Calculated properties

Calculations on Ru(CH3)Cp(CO)2 adsorbed on Ru(0001) precovered with 10.1 H per nm² (1.59 nm² surface supercell) with optB88-vdW//rev-vdW-DF2 (remark: the same calculation in rev-vdW-DF2 missed its lab check on clean surfaces; it may split as it lands; the search may have missed a lower arrangement of the layer) yield an adsorption energy relative to that on the clean surface (positive = destabilized) of 0.30 eV. Calculations on a Bi monomer at a close-packed step on Cu(100) with PBEsol (remark: the same calculation in r2SCAN+rVV10 missed its lab check on metal adatoms) yield an adsorption energy of the adatom attached to the step from the lower terrace, free-atom reference (negative = bound) of -4.086 eV. With PBE0-D3(BJ) on r2SCAN+rVV10 geometries, we obtain for one Cl2 molecule in amorphous SiO2 of ordinary density, built by bond switching (at one cell's bottleneck, in a ring of 8 Si and 8 O atoms, centred 2.34 Å from the nearest atom of the undisturbed glass, closest contact Cl to O 2.75 Å) (remark: not checked against measurements; the glass is a bond-switching model) a permeation activation energy E_P (maximum along the most favorable pathway through the glass, measured from the free gas) of 0.66 eV and a diffusion barrier (highest point on the lowest-barrier path through the glass, relative to the lowest-energy site) of 1.14 eV. Calculations on one Re atom on free-standing monolayer 1T-TiS2 with two S vacancies, one in each face and as close as they can be with HSE06+rVV10 on r2SCAN+rVV10 geometries (remark: the same calculation in r2SCAN+rVV10 missed its lab check; includes a lasting relaxation of the sheet; the empty opening is metastable) yield an energy at the top of the pass-through barrier, relative to the atom far from the sheet of -3.43 eV and a transition-state energy of through-layer migration, adatom on the pristine layer as reference of 0.86 eV. Calculations on a C atom (bonded to 3 H and N; one of 4 alike) of intact adsorbed SiH2(NMe2)2 on pristine (0001) facet of α-phase Al2O3 (surface concentration Γ = 0.73 nm⁻²) with PBEsol ΔSCF on r2SCAN+rVV10 geometries (remark: its lab check passed, but had no case like this; partly dissociated, with a bond stretched by over 18%; a bond of the surface opens) yield a C 1s binding energy (referenced to the vacuum level of the adsorbate-free surface, calibrated to one measured line) of 290.71 eV. Calculations on the etch step (*Si)Ge(OH)3 + H2O(g) + H2O(g) → *SiH + Ge(OH)4(g) + H2O(g) (H2O breaking the last Ge-Si back bond, with a second H2O as the proton's relay; once the site has reacted with 2 H2O) on Si0.5Ge0.5(100)(2×1) with two H per dimer (one on each atom) (Ge site with initial Ge-O bond lengths of 1.78, 1.79 and 1.80 Å and Ge-Si of 2.39 Å, cleavage of the 2.39 Å bond, 1.22 nm² surface cell) with rev-vdW-DF2//r2SCAN+rVV10 (remark: not checked against measurements; may include the relief of strain in an etched pit; one random arrangement of the alloy) yield an E_rxn (non-interacting products minus non-interacting reactants) of 0.23 eV, an energy of reaction from infinitely separated reactants to surface-bound products prior to desorption of -0.64 eV and an energy required to desorb both gaseous products of 0.87 eV. Calculations on YPt2Si2 in I4/mmm, No. 139 with HSE06 (remark: not checked against measurements; the lattice has imaginary phonons at 295 K in one or more functionals) yield a resistivity–mean free path product for transport along a, constant-λ approximation of 13.1 ×10⁻¹⁶ Ω m², a ρ₀λ product along c (constant mean free path approximation) of 8.83 ×10⁻¹⁶ Ω m² and a product of bulk resistivity and electron mean free path, averaged over current directions, with constant mean free path of 11.3 ×10⁻¹⁶ Ω m². With CCSD(T)//ωB97X-D3(BJ), we obtain for the gas-phase dissociative electron attachment e⁻ + RhCl(CO)3 → Rh(CO)3⁻ + Cl (remark: not checked against measurements) an E_th (thermochemical, 0 K) of 1.32 eV. Calculations on the Ca_Hf–F_i pair in m-HfO2 (charge -3, atom: F with 2 Hf at 2.20 to 2.21 Å, 7 O at 2.35 to 2.73 Å and 1 Ca at 2.47 Å, part of the defect) with r2SCAN yield a F Bader charge q (ground state) of -0.80 e. With transition-state theory on r2SCAN+rVV10, we obtain for the reaction Si-C + HCl → Si-Cl + H-C of one molecule with one Si-C bond in amorphous SiC:H dielectric whose H atomic fraction is 42% (represented by Si40C44H60) (one Si–C bond (1.9 Å, chosen for a low saddle-point energy), Si under attack 4-fold coordinated by C, leaving C 4-fold by Si at 84°, 104° and 136° to the bond) (remark: not checked against measurements; the glass is a bond-switching model; the highest of 2 saddles; rough, as the saddle's unstable mode wasn't resolved; no tunnelling or back reaction) a common logarithm of the preexponential factor A in s⁻¹ (T = 25 °C, zero-point contribution included) of 11.5, a common logarithm of the rate constant in s⁻¹ at T = 400 °C, given a molecule neighboring the bond of 7.1, a common logarithm of the rate per bond in s⁻¹ at sorption equilibrium with 1 bar of gas at 400 °C of 0.9, a common logarithm of the preexponential factor A in s⁻¹ (T = 400 °C, zero-point contribution included) of 12.0, a common logarithm of the rate constant in s⁻¹ at T = 900 °C, given a molecule neighboring the bond of 9.4 and a common logarithm of the rate per bond in s⁻¹ at sorption equilibrium with 1 bar of gas at 900 °C of 2.7. With r2SCAN, we obtain for a freestanding NW (wire axis ∥ [001], D = 1.27 nm) of TiAl in P4/mmm, No. 123 (indices of the four-atom cell, 32 atoms per repeat, Al16Ti16) (remark: magnetic here, unlike the bulk, perhaps spuriously) a N(E_F) of 0.481 states/(eV atom). With optB88-vdW//rev-vdW-DF2, we obtain for the surface reaction MoCl5* + SiCl3* → MoCl4* + SiCl4* on the mixed Mo/Si-terminated (110) surface of tetragonal MoSi2 (remark: this method puts whole depositions too far uphill) a ΔE_rxn (species adsorbed separately) of -0.10 eV. With HSE06 on r2SCAN geometries, we obtain for an O atom (bonded to 3 In and 1 Ga; 3.07 Å from the defect) at interstitial H (charge +1; as a hydroxyl; nearest metals Zn at 2.4 Å, Ga at 2.5 Å, Zn at 2.5 Å, In at 2.9 Å and In at 3.1 Å) in amorphous multicomponent oxide with In, Ga and Zn cations in a mole ratio of 3:2:1 (remark: such values missed their lab check; a learned potential made the glass) a ¹⁷O quadrupole coupling C_Q (eQV_zz/h) of -2.76 MHz. Calculations on P in Cmce (black-phosphorus-type structure, axes a < c < b, in tension along [100], other stresses relaxed) with optB88-vdW (remark: the same calculation in r2SCAN+rVV10 missed its lab check; in r2SCAN+rVV10 an instability sets in before the peak) yield an ideal tensile strength (ITS, first local maximum in true stress) of 17.0 GPa. Calculations on the gas-phase oxidative addition Rh(MeCp) + CH3OH → RhH(CH3O)(MeCp) with PW6B95-D3(BJ)//ωB97X-D3(BJ) (remark: the same calculation in ωB97M-V missed its lab check on activation energies) yield an activation enthalpy ΔH‡ at 298 K for the singlet pathway from isolated reactants of 3.5 kJ/mol. With r2SCAN+rVV10//rev-vdW-DF2, we obtain for the reaction Rh(MeCp)(chd)(g) + 33/4 CH3OH(g) → Rh(s) + 33/4 CO(g) + 12 CH4(g) (chd: 1,3-cyclohexadiene) (remark: this method missed its lab check, putting depositions too far uphill) a ΔE_elec of reaction of 0.10 eV, a ΔG at 200 °C with each gas at 1 bar of -8.46 eV, a ΔG at 300 °C with each gas at 1 bar of -9.99 eV and a ΔG at 400 °C with each gas at 1 bar of -11.50 eV. Calculations on AlP:Te (F-43m, N_Te = 3.8×10²⁰ cm⁻³, 1.56% of P sites) (neutral dopants on a regular lattice, r2SCAN cell of the dopant-free crystal, SOC off) with HSE06 on r2SCAN geometries (remark: not checked against measurements) yield a Fermi energy measured from the bottom of the conduction band in the dopant-free host with as many added electrons and a uniform neutralizing background of 0.245 eV. With DD-RSH-CAM, we obtain for the point defect Li_i in HfZrO4 in P2_1, No. 4 (ordered phase of the alloy) (remark: the carriers may be the host's own; a lower state may be missing; this method missed its lab check on levels) an emission linewidth at 300 K for hole capture by the 0 charge state of 0.70 eV. Calculations on perovskite-type CaTiO3 with 1 Zn on the Ti sublattice and 1 vacancy on the O sublattice per 8 formula units (stress-free P1 cell, most stable ordering found, pseudocubic frame with a ≤ b ≤ c) with r2SCAN+rVV10 (remark: not checked against measurements; the cell is polar, so this may be a frozen ferroelectric's response; includes local shifts around the defects) yield an ionic polarization calculated from formal charges of 7.4 μC/cm². Calculations on Mo on Zr's site in PbZrO3 in Pbam (with the pure elements as reservoirs) with HSE06 (remark: a hybrid suits this metal reservoir poorly; not checked against measurements) yield an E_form (E_F at midgap) of 4.83 eV, a most stable charge state with the Fermi level at midgap of 2 e, a defect formation energy of the +2 charge state for E_F at the valence band edge of 0.91 eV, a defect formation energy of the +1 charge state for E_F at the valence band edge of 2.93 eV, a defect formation energy of the 0 charge state for E_F at the valence band edge of 5.37 eV and a defect formation energy of the -1 charge state for E_F at the valence band edge of 7.99 eV. With DD-PBE0 on HSE06 geometries, we obtain for vanadium (V, which isn't a vacancy) on Ti's site in rutile TiO2 in P42/mnm (charge 0, spin 1/2, about C2v symmetry, nucleus: Ti with 6 O at 1.90 to 2.01 Å, 2.92 Å from the atom with the most spin, mean of 2 alike) (remark: not checked against measurements; its structure isn't quite that of the measured centre) a nuclear quadrupole coupling constant C_Q of ⁴⁷Ti of -18.9 MHz. With rev-vdW-DF2, we obtain for adsorbed H2 on Ir(111) with preadsorbed NH at 7.8 per nm² (1.03 nm² surface supercell) (remark: the layer rearranges into a lower form than its reference) a d(H–H) in the adsorbate of 0.76 Å. Calculations on a shorted metal-ferroelectric-metal structure of Pca2_1 Hf0.5Zr0.5O2(001) with Ti-terminated TiN(111) as top and bottom electrodes (8 cation planes thick, ordered alloy, rock-salt TiN strained to fit the film, abrupt single-domain model, polarization counted from cubic fluorite, with W in place of all the outermost cations and 1 O added for each outermost cation at its top interface, polarized away from the top interface, at the interface that the polarization points away from) with r2SCAN+rVV10 (remark: not checked against measurements; the film became distorted at an interface; the film reconstructed here) yield a d_int (last cation plane of the film to first plane of the electrode) of 2.55 Å, a rumpling of the electrode's first atomic plane of 0.26 Å, an areal Bader charge density of the nearer half of the electrode of 9.84 e/nm², a mean Bader charge on the outermost oxygen atoms of the film of -1.18 e and a furthest extent of the film's oxygen beyond its last cation layer towards the electrode of 1.50 Å. With r2SCAN, we obtain for an O atom (neighbours In at 2.12 Å (which has 5 O), In at 2.17 Å (5 O), In at 2.22 Å (6 O)) in amorphous In-Zn-O with In:Zn = 5:1 (pristine, quenched model 6) (remark: not checked against measurements; a learned potential made the glass) an O 1s binding energy shift without final-state effects, relative to the O average in the defect-free film of 0.33 eV.